Computed values

dissociation of adsorbed CH₃NHCH₂ into adsorbed CH₃NHCH and H on Ru(101̄1) / rev-vdW-DF2 (remark: this method missed its lab check) / forward activation barrier from the adsorbed reactant: 0.35 eV
CCO(a) → CO(a) + C(a) on the cobalt (0001) surface / optB88-vdW//rev-vdW-DF2 (remark: the same calculation in rev-vdW-DF2 missed its lab check) / forward activation barrier from the adsorbed reactant: 0.72 eV
the reaction SiH3OCH(CH2N(CH3)2)(CH3)* → dmap* + SiH3* on Ni/Si-terminated NiSi(010) (axes b < a < c), dmap: 1-dimethylamino-2-propoxide / rev-vdW-DF2 (remark: this method missed its lab check; the saddle has no imaginary mode on a rigid slab; the barrier may be too low, as DFT didn't follow the whole path; it probably has a faster way to split) / forward activation barrier from the adsorbed reactant: 0.01 eV / transition-state energy referenced to the vapour-phase reactant: -1.61 eV
reaction Mo((CH3)3CN)(N(CH3)2)2* → Mo((CH3)3CN)(N(CH3)2)* + N(CH3)2* on Mo(110) / optB88-vdW//rev-vdW-DF2 (remark: the same calculation in rev-vdW-DF2 missed its lab check) / forward activation barrier from the adsorbed reactant: 0.59 eV
dissociation of adsorbed BF₂ into adsorbed BF and F on Rh(111) / r2SCAN+rVV10//rev-vdW-DF2 (remark: the same calculation in rev-vdW-DF2 missed its lab check; the slab's lower magnetic state isn't used) / forward activation barrier from the adsorbed reactant: 0.88 eV
reaction Ti(N(CH3)2)Cl2* → TiCl2* + N(CH3)2* on Si-terminated C54-TiSi2(111) / rev-vdW-DF2 (remark: this method missed its lab check) / forward activation barrier from the adsorbed reactant: 0.35 eV
surface dissociation step SiCl₃* + * → SiCl₂* + Cl* on Co/Si-terminated CoSi(100) / RPBE//rev-vdW-DF2 (remark: the top lies below the separated reactants or products) / forward activation barrier from the adsorbed reactant: 0.10 eV
the reaction CCHCH(C)O* → CCHCHO* + C* on Ir(111) / optB88-vdW//rev-vdW-DF2 (remark: the same calculation in rev-vdW-DF2 missed its lab check) / forward activation barrier from the adsorbed reactant: 0.51 eV
the reaction HCl* → Cl* + H* on Si-terminated tetragonal MoSi2(112) / RPBE//rev-vdW-DF2 / forward activation barrier from the adsorbed reactant: 0.28 eV / transition-state energy referenced to the vapour-phase reactant: 0.29 eV
CH₂CH* → CH₂* + CH* on Ru/Si-terminated RuSi(110) with the CsCl structure / rev-vdW-DF2 (remark: this method missed its lab check) / forward activation barrier from the adsorbed reactant: 1.56 eV
splitting of surface-bound Ta(NH)Br₄ into surface-bound TaBr₄ and NH on the nitrogen-terminated (101̄1) face of the epsilon phase of TaN / rev-vdW-DF2 (remark: this method missed its lab check; the barrier may be too low, as DFT didn't follow the whole path) / forward activation barrier from the adsorbed reactant: 1.03 eV
elementary step SiHN(CH₃)₂* + * → SiN(CH₃)₂* + H* on Mo₃Si(110) with Si termination / rev-vdW-DF2 (remark: this method missed its lab check) / forward activation barrier from the adsorbed reactant: 0.28 eV